DFT results

BaCaGaGe in Amm2 by r²SCAN -> states at the Fermi level per eV per atom of its element (Ba 5d) 0.31, states at the Fermi level per eV per atom of its element (Ca 3d) 0.31, states at the Fermi level per eV per atom of its element (Ga 4s) 0.015, states at the Fermi level per eV per atom of its element (Ga 4p) 0.42, states at the Fermi level per eV per atom of its element (Ge 4s) 0.006, states at the Fermi level per eV per atom of its element (Ge 4p) 0.20
Ba3 In2 in C2/c, #15 by r²SCAN -> states at the Fermi level per eV per atom of its element (Ba 5d) 0.57, states at the Fermi level per eV per atom of its element (In 5s) 0.010, states at the Fermi level per eV per atom of its element (In 5p) 0.74